Computed values

A Ga atom (bonded to 4 O; 2.92 Å from the defect) at an O vacancy holding one H (charge -1; as H on metal; the missing O was bonded to 3 Ga; nearest metals Ga at 1.8 Å, Ga at 1.8 Å, Ga at 2.0 Å, Ga at 3.3 Å and Ga at 3.6 Å) in amorphous oxide of In and Ga in the atomic ratio 1:5 was studied in LAK on r2SCAN geometries (remark: such values missed their lab check; a learned potential made the glass; metals trap two of the electrons, and in HSE06 such forms are almost never as stable as charge +1), where its ⁷¹Ga quadrupolar coupling constant C_Q equals -25.8 MHz.

Within DFT-r2SCAN, the bound B–vacancy pair, with the vacancy on the Mo site, in MoSi2 (No. 139) (remark: not checked against measurements) is found to have a log10 of the vacancy concentration per host atom required to trap 50% of the B at 100 °C of -10.1, a log10 of the vacancy concentration per host atom required to trap 50% of the B at 400 °C of -6.1 and a log10 of the vacancy concentration per host atom required to trap 50% of the B at 800 °C of -4.2.

Within DFT-r2SCAN, a Zn atom (with a share of the trapped electrons; neighbours O at 1.94, 1.97 and 2.04 Å; nearest metal In at 2.66 Å; 1.74 Å from the defect) at an O vacancy (charge 0; the missing O was bonded to 2 In, 1 Ga and 1 Zn; nearest metals Zn at 1.7 Å, In at 2.1 Å, In at 2.1 Å, Ga at 2.5 Å and In at 3.3 Å) in amorphous indium gallium zinc oxide with an atomic ratio of In:Ga:Zn = 1:2:1 (remark: not checked against measurements; a learned potential made the glass; with the core hole its sign may differ) is found to have an initial-state contribution to the Zn 1s binding energy shift from the average over Zn atoms in the defect-free film of 0.42 eV and a change in the atom's initial-state Zn 1s binding energy on introducing the defect of 0.57 eV.

The complex formed by Ti incorporated on the Al sublattice and Zr incorporated on the Al sublattice in 2H-AlN (charge 0, spin 1, about Cs symmetry, nucleus: Al with 4 N at 1.88 to 1.92 Å, 3.0 Å from the atom with the most spin) was studied in DD-PBE0 on HSE06 geometries (remark: the ground state is unsure; the isotropic part lacks core polarization), where its ²⁷Al Fermi contact coupling A_iso equals 9.04 MHz and its b(²⁷Al) = (A∥ − A_iso)/2 equals 0.51 MHz.

perovskite BaTiO3 with 6 Ca for Ba and 6 Zr for Ti in 8 formula units (one quasi-random cell, stress-free) was studied in r2SCAN+rVV10 (remark: not checked against measurements; the perovskite cell's tilts and polarity may come from its cation order), where its total energy minus the combined energy of 0.25 BaTiO3 and 0.75 CaZrO3, each in the perovskite structure equals 140.0 meV per formula unit.

He migration by the interstitial mechanism in Ta (P42/mnm) (at the highest saddle for diffusion in three dimensions, He next to 3 Ta) was studied in DFT-r2SCAN, where its nearest He–Ta separation equals 1.86 angstrom, its distance from He to the nearest ideal Ta lattice site equals 1.66 angstrom and its helium hopping distance equals 1.56 angstrom.

a GaSe/ZrSSe van der Waals heterostructure with GaSe below and ZrSSe above, AbbA BcA stacked, ZrSSe sequence S-Zr-Se from the bottom (bottom-up stacking notation, uppercase anions, strained into a commensurate 1×1 cell) was studied in rev-vdW-DF2 (remark: not checked against measurements; sensitive to the choice of valence shells), where its interlayer gap Δz between the interfacial atomic planes equals 3.080 angstrom.

Al on Zr's site in HfZrO4 (Pc) (net spin 2 μB at charge +1 and 1 μB at charge 0) was studied in DD-r2SCAN (remark: the same atoms are lower as another defect), where its mass-weighted structural difference ΔQ = (Σ mi ΔR_i²)^½ between charge states +1 and 0 equals 3.25 amu^½ Å and its largest shift in atomic position between the relaxed +1 and 0 charge states equals 0.17 angstrom.

Within PBE0-D3(BJ)//ωB97X-D3(BJ), the reactant complex of the gas-phase protolysis MoOF4 + (CH3)3CNH2 → MoO((CH3)3CNH)F3 + HF (singlet) (remark: not checked against measurements) is found to have a H − H(separated reactants) at 298 K of -100.3 kJ mol⁻¹.

Sb2Te3 (No. 166) (tetradymite structure, (0001)[2-1-10] shear, other stresses relaxed) was studied in r2SCAN+rVV10, where its τ_true at shear strain γ = 1.4% equals 0.23 GPa, its τ_true at shear strain γ = 2.4% equals 0.39 GPa, its τ_true at shear strain γ = 3% equals 0.44 GPa, its τ_true at shear strain γ = 3.5% equals 0.50 GPa, its τ_true at shear strain γ = 4.4% equals 0.55 GPa and its τ_true at shear strain γ = 5.2% equals 0.57 GPa.

Within DD-PBE0 on HSE06 geometries, the complex formed by B incorporated on the Ga sublattice and interstitial H in zinc-blende GaAs (charge 0, spin 1/2, about C3v symmetry, nucleus: Ga with 4 As at 2.45 to 2.46 Å, 10.49 Å from the atom with the most spin, mean of 3 alike) is found to have a site spin magnetisation (Voronoi-cell integration) of 0.002 electrons.

the Σ5 (210)[001] symmetric tilt GB in CsCl-type NiAl with Mn on Ni sites (solute concentration per unit boundary area: 2.73 nm⁻²) was studied in DFT (LDA), where its moment on the Mn solute atom equals 2.78 μ_B.

V_N near the SiO2/GaN interface on the polar faces of GaN (3.2 Å deep in GaN from interface 2, the N-polar (000-1) face of GaN in contact with SiO2, 4-fold Ga coordinated) was studied in DFT-HSE06 (remark: one site in one model), where its net magnetic moment (spin only) in charge state +3 equals 0.00 μ_B and its shortest Ga-Ga distance across the vacancy in charge state +3 equals 3.77 angstrom.

Within PBEsol at r2SCAN's lattice, the complex formed by Si incorporated on the Hf sublattice and interstitial Cu in baddeleyite-type HfO2 (charge 0, C1 symmetry, local vibrational mode: the highest of 2) (remark: its lab check passed, but had no case like this) is found to have a harmonic wavenumber ν̃ of 908 cm^-1.

Within RPBE//r2SCAN+rVV10, the reaction H* + H* → H2(g) (recombinative desorption) at two bonded surface atoms (Ga-H and As-H) on otherwise adsorbate-free In0.5Ga0.5As(110) surface (slab model with a 1.46 nm² lateral cell) (remark: r2SCAN+rVV10 missed its lab check on barriers; a higher saddle may lie on the way; one random arrangement of the alloy) is found to have an Ea of 1.19 eV and an Ea,rev (from adsorbed products) of 1.39 eV.

The O atom (of those within 4 Å) whose 1s level changes most at interstitial H (charge -1) in amorphous indium gallium zinc oxide with an atomic ratio of In:Ga:Zn = 3:2:1 was studied in HSE06 ΔSCF on r2SCAN geometries (remark: not checked against measurements; a learned potential made the glass; some sites aren't minima in HSE06; some sites include a lasting rearrangement of the glass; most sites probably have a lower form), where its 1σ of the O 1s CLS (N = 32 sites) equals 0.41 eV.

Within DFT-HSE06, S incorporated on the O sublattice in monoclinic ZrO2 (No. 14) (charge +1, spin 1/2, on the O site with 3 Zr at a mean 2.09 Å, about C1 symmetry, nucleus: Zr with 6 O at 2.06 to 2.27 Å and 1 S at 2.45 Å, 2.45 Å from the atom with the most spin) (remark: this charge is never the stable one) is found to have a site spin magnetisation (Voronoi-cell integration) of 0.012 electrons, a s-orbital spin population in the atom's PAW sphere of 0.001 electrons, a local p-channel spin population (PAW-sphere projection) of 0.001 electrons and a d-orbital spin population in the atom's PAW sphere of 0.005 electrons.

Within r2SCAN molecular dynamics, one impact of a neutral 25 eV Cl atom on Br-terminated Si(100)-(2×1) (one Br per dimer atom) (perpendicular incidence, path 0.93 Å from Br lying 2.1 Å above the top and 0.70 Å from Si lying at the top itself, slab temperature 0 K, depths referenced to the highest host atom, positive downward) (remark: one trajectory, not a mean) is found to have a kinetic energy of the projectile at t = 30.4 fs of 12.23 eV, a kinetic energy of the projectile at t = 37.9 fs of 13.74 eV, a kinetic energy of the projectile at t = 76.6 fs of 1.49 eV, a kinetic energy of the projectile at t = 209.7 fs of 0.48 eV, a kinetic energy of the projectile at t = 321 fs of 1.05 eV and a kinetic energy of the projectile at t = 429 fs of 0.33 eV.

Within DFT-r2SCAN, an O atom (bonded to 1 In and 2 Ga; 2.96 Å from the defect) at an O vacancy holding two H (charge 0; as two H on metals; the missing O was bonded to 2 In and 2 Ga; nearest metals Ga at 2.2 Å, In at 2.3 Å, In at 2.4 Å, Ga at 2.5 Å and In at 3.4 Å) in amorphous In-Ga-Zn oxide (In:Ga:Zn = 2:3:1) (remark: such values missed their lab check; a learned potential made the glass) is found to have a ¹⁷O quadrupole coupling constant (C_Q) of 5.84 MHz and an EFG asymmetry parameter η of 0.41.

gaseous Cr(C5H5)(CO)3H (from the P21/c polymorph, 4 formula units per primitive cell) was studied in rev-vdW-DF2, where its total dipole moment equals 4.42 D, its lowest harmonic vibrational frequency equals 33 cm^-1 and its Cr-C bond length (avg.) equals 2.057 angstrom.

The complex formed by Mg incorporated on the Ga sublattice and Si incorporated on the Ga sublattice in beta-Ga2O3 (No. 12) (charge 0, at a 6-fold site of Ga and a 4-fold site of Ga, C1 symmetry, local vibrational mode: the highest of 4, mainly a stretch of O-Si) was studied in DFT-r2SCAN, where its normalized kinetic energy distribution (KED) weight in the mode for a neighboring O atom 1.63 Å away from the defect's Si equals 0.52, its fractional contribution of the defect's silicon atom to the kinetic energy of the mode equals 0.39 and its normalized kinetic energy distribution (KED) weight in the mode for a neighboring O atom 1.65 Å away from the defect's Si equals 0.05.

Within harmonic transition-state theory on r2SCAN+rVV10//rev-vdW-DF2, the dissociation of adsorbed CH3CH2OH into CH2CH2OH* and H* on Ru(0001) bearing 1.3 2,4-dimethylpentadienyl per nm² (1.59 nm² cell, dmpd: 2,4-dimethylpentadienyl) (remark: the same calculation in rev-vdW-DF2 missed its lab check on clean surfaces' barriers) is found to have a log10 of the forward rate coefficient in s⁻¹ at 200 °C of 6.8, a log10 of the forward rate coefficient in s⁻¹ at 300 °C of 7.7, a log10 of the forward rate coefficient in s⁻¹ at 400 °C of 8.4 and a 300 °C reverse rate constant per site at unit coverages, log10(k/s⁻¹) of 5.7.

Within r2SCAN-D4/SMD//B3LYP-D4, OH⁻-mediated Sc–O bond cleavage in the Sc(OH)2(H2O)-OSi(OH)3 cluster model of scandium silicate in aqueous solution (explicit solvation by 3 extra waters, 1 molar etchant, hydrolytic mechanism) (remark: this method missed its lab check; the metal has fewer neighbors than in many solids, so may react far more easily than its film; the metal may hold too few waters; ωB97M-V's barriers on metals are below measured ones; forms with a further bridge, which can be much lower, were left out) is found to have a maximum Gibbs energy rise from the reactants or any minimum to a later transition state at 25 °C of 36.9 kJ mol⁻¹ and a decadic logarithm of the Eyring–Polanyi rate per bond in s⁻¹ at 25 °C with etchant at 1 mol dm⁻³ of 6.3.

Within RPBE//rev-vdW-DF2, the reaction NH3* → NH2* + H* on Rh(111) precovered with 1.3 hfac per nm² (1.57 nm² cell, hfac: hexafluoroacetylacetonate) (remark: the clean surface's cell may differ in width) is found to have an ETS(covered) − ETS(clean), both relative to the gas phase of -0.21 eV.

Within r2SCAN-D4/SMD//B3LYP-D4, the breaking of the Ga-N bond in a cluster model of GaN, GaF2(H2O)-NHGa(OH)2(H2O), by HF with H3O⁺ participation in the aqueous phase (1 M pre-complexed etchant, +3 explicit H2O, new metal-ligand bond forms first) (remark: this method missed its lab check; the metal has fewer neighbors than in many solids, so may react far more easily than its film; the metal may hold too few waters; ωB97M-V's barriers on metals are below measured ones; forms with a further bridge, which can be much lower, were left out) is found to have a maximum Gibbs energy rise from the reactants or any minimum to a later transition state at 25 °C of 61.0 kJ mol⁻¹ and a common logarithm of the transition-state theory (TST) rate per bond per second with 1 molar pre-associated etchant at 25 °C of 2.1.

a short-circuited Ti(0001)/wurtzite Al0.86Sc0.14N(0001)/Ti(0001) capacitor (8 cation planes thick, ordered alloy with zigzag chains of the rarer cation, hcp Ti strained to fit the film, single domain, at the interface that the polarization points away from) was studied in r2SCAN+rVV10 (remark: not checked against measurements; an interface reacted), where its areal density of Sc(film)–Ti(electrode) contacts equals 8.2 per nm², its minimum distance between Sc in the film and Ti in the electrode equals 2.81 angstrom and its interatomic distance averaged over Sc(film)···Ti(electrode) contacts equals 3.25 angstrom.

calcium- and zirconium-codoped wurtzite GaN, with 16.7% and 16.7% of cation sites occupied, respectively ((0001) film, in-plane biaxial strain 0%, a single quasi-random Ga32Ca8Zr8N48 configuration) was studied in r2SCAN+rVV10, where its mean Bader net atomic charge on gallium equals 1.63 e, its mean Bader net atomic charge on calcium equals 1.45 e, its mean Bader net atomic charge on zirconium equals 2.27 e and its mean Bader net atomic charge on nitrogen equals -1.71 e.

the aqueous cleavage of the Si-Br bond of Si(SiH3)3-Br (a cluster model of silicon after a halogen's etch) by OH⁻ (6 further explicit waters, etchant at 1 mol/L, direct path with no adduct) was studied in PBE0-D3(BJ)/SMD//B3LYP-D4 (remark: this method missed its lab check), where its Gibbs energy change ΔG for forming the prereaction complex from the separated reactants at 25 °C equals 32.5 kJ mol⁻¹ and its relative free energy of the product complex (PC) at 25 °C, with the sum of the isolated reactants set to zero equals -80.6 kJ mol⁻¹.

Within PBEsol on HSE06 geometries, Hg on Si's site in beta-Si3N4 (P63/m) (charge -3, spin 1/2, about Cs symmetry, nucleus: N with 2 Si at 1.65 Å and 1 Hg at 2.21 Å, 2.21 Å from the atom with the most spin) (remark: this charge is never the stable one) is found to have a ¹⁴N isotropic hyperfine coupling constant of 17.9 MHz, a ¹⁴N anisotropic hyperfine constant b (A∥ = a + 2b) of 7.69 MHz, a ¹⁴N NQCC of -1.37 MHz and a site spin magnetisation (Voronoi-cell integration) of 0.148 electrons.

The reaction As-As + H2 → As-H + H-As of one molecule with one As-As bond in amorphous-phase As2Se3 (at one 2.54 Å bond picked for a low product, with the attacked As bonded to 2 Se and 1 As, and the leaving As to 2 Se and 1 As at angles of 84° and 114° to the bond) was studied in PBE0-D3(BJ) on r2SCAN+rVV10 geometries (remark: the same calculation in r2SCAN+rVV10 missed its lab check on reaction energies; a learned potential made the glass), where its energy of reaction from the separated gas molecule and glass, negative when energetically favored equals 0.12 eV.

Within B3LYP-D4/C-PCM with no outer waters, [Co(C10H8N2)(H2O)4]²⁺ in aqueous solution (octahedral, quartet, ligand bound by 2 ring N; ligand, in any protonation state: 2,2′-bipyridine) is found to have an O–H distance for the bond involving the most positive hydrogen atom of 0.971 angstrom, a ZPE correction of 681.8 kJ mol⁻¹ and a CN of Co of 6.

Si-terminated CoSi2(111)/Ta-terminated TaN(0001) (WC type) coincidence interface with Ag on the Co site (most open Co site substituted (one solute per 0.86 nm²), 7:12 commensurate cells, misorientation 10.9°, TaN strains -2.2% and -2.2%) was studied in DFT-r2SCAN (remark: not checked against measurements; an idealized interface, with no sites tried inside the TaN), where its ΔE_seg from a substitutional site in bulk CoSi2 (negative = attractive) equals -0.54 eV.